Computed values

With PBEsol, we obtain for hexagonal Sn2CGe (space group P6_3mc) (-1.2% (10-10) biaxial strain) a volume of 21.4 Å³/atom.